Computed values

Calculations on (211) cleavage of magnesium oxide (Fm-3m) (cleavage across an interplanar gap of 0.86 Å, exposing Mg and O atoms on each side) with r2SCAN yield a rigid-body separation energy E_sep at a crack opening of 1.05 Å of 4.134 J/m^2, a rigid-body separation energy E_sep at a crack opening of 1.4 Å of 5.568 J/m^2, a rigid-body separation energy E_sep at a crack opening of 1.9 Å of 7.074 J/m^2, a rigid-body separation energy E_sep at a crack opening of 2.6 Å of 8.165 J/m^2, a rigid-body separation energy E_sep at a crack opening of 3.6 Å of 8.597 J/m^2 and an unrelaxed W_sep at large separation of 8.761 J/m^2.